Calculated properties

At the RPBE at r2SCAN's lattice level, O on the C site adjacent to Sc on the Si site in 4H-silicon carbide (4H, q = -1, Cs symmetry) shows an average distance between the defect O atom and 2 neighboring Si atoms of 1.690 Å.